DFT results

Compound	Space group	System	Functional	Remark	Result
amorphous In-Ga-Zn oxide (In:Ga:Zn = 2:1:2)	-	O atom (bonded to 2 In, 1 Ga and 1 Zn; 3.23 Å from the defect) at interstitial H (charge +1; as a hydroxyl; nearest metals In at 2.5 Å, Zn at 2.7 Å, In at 2.8 Å, Ga at 2.9 Å and In at 3.1 Å)	r²SCAN	such values missed their lab check; a learned potential made the glass	C_Q(¹⁷O) -2.17 MHz; EFG tensor asymmetry 0.19
sulfur impurity at the CSL Σ9 (114)[11̄0] symmetric tilt boundary in fcc rhodium	-	one impurity atom per 1.23 nm²	PBEsol	the same calculation in r2SCAN missed its lab check	segregation energy at the most stable site, relative to a substitutional site in bulk Rh (negative = favorable segregation) -0.95 eV
TiI4 adsorbed on α-cristobalite SiO2(101) with 2.4 OSiMe3 and 2.4 OH per nm²	-	coverage 0.61 per nm², intact	r²SCAN+rVV10	not checked against measurements; distant slab atoms move, so it may depend on the cell's size; one of several forms of this termination	energy of adsorption, negative when adsorption is favorable -0.54 eV
wurtzite GaN doped with 16.7% Sc on the cation sites, with the dopants aligned in continuous columns along the c axis	-	relaxed lattice, Ga₄₀Sc₈N₄₈ simulation cell, single ferroelectric domain	HSE06	the same calculation in r2SCAN+rVV10 missed its lab check	d33 5.2 pm/V; d31 -2.2 pm/V; d15 -3.1 pm/V; thin-film piezoelectric coefficient d33,f along c, substrate-clamped 3.66 pm/V
bare amorphous Al₂O₃ substrate	-	C atom (in C2H6Al; bonded to 3 H and Al) of reacted AlMe3 (split into C2H6Al (on Al and O) and CH3 (on Al)), at a coverage of 0.90/nm²	r²SCAN on r²SCAN+rVV10 geometries	one small patch, and a learned potential made the glass; other products may be lower	ground-state q_Bader(C) -0.72 e; net Bader charge of the core-ionized carbon atom, core-hole charge included -1.39 e; screening electrons gained by the adsorbate with the core hole (Bader count, which overstates charge transfer) 0.12
the gas-phase dissociative electron attachment e⁻ + SnCl3(acac) → SnCl2(acac) + Cl⁻	-	acac: acetylacetonato	B2GP-PLYP-D3(BJ)//ωB97X-D3(BJ)	not checked against measurements	thermochemical onset at 0 K -0.06 eV
t-tellurium	-	F(Te) center	r²SCAN+rVV10	-	nearest-neighbour F–Te distance, charge state +1 2.00 Å; off-centre displacement of the F atom at charge +1 1.11 Å; nearest-neighbour F–Te distance, charge state 0 2.00 Å; off-centre displacement of the F atom at charge 0 1.08 Å; nearest-neighbour F–Te distance, charge state -1 2.00 Å; off-centre displacement of the F atom at charge -1 1.13 Å
zinc-blende SiGe	F-43m	B on Ge's site next to interstitial H, an ordered alloy, charge -1, spin 1/2, about C3v symmetry, nucleus: Si with 1 H at 1.75 Å and 3 Ge at 2.37 Å, with the most spin	PBEsol on HSE06 geometries	this charge is never the stable one; probably depends on the cell's size; the isotropic part lacks core polarization	isotropic ²⁹Si hyperfine parameter A_iso -99.2 MHz; anisotropic ²⁹Si hyperfine constant b (A∥ = a + 2b) -21.2 MHz